Computed values

Formula & Space group & System & Functional & Remark & Result \\
\hline
demicheleite-(Br) (BiSBr) & - & -1.2% strain applied along the [001] axis & PBE+D3(BJ) & - & longest Br bond length in the first coordination shell 3.040 angstrom; avg. transverse strain ε$_T$ 0.372 % \\
orthorhombic lead bromide PbBr$_2$ & Cmce & +1% biaxial strain parallel to (001) & r²SCAN+rVV10 & - & longest Br bond length in the first coordination shell 3.053 angstrom; out-of-plane strain normal to (001) -1.117 % \\
monoclinic chromium bromide CrBr$_2$ & C2/m & pressure: 6 GPa & rVV10 & not the ground state & longest Br bond length in the first coordination shell 2.534 angstrom; volumetric strain -16.23 % \\
Ca6As2Cl3Br3 & Pmmm & -3% biaxial strain in the (001) plane & GGA-PBEsol & - & longest Br bond length in the first coordination shell 2.917 angstrom; out-of-plane strain normal to (001) 0.795 % \\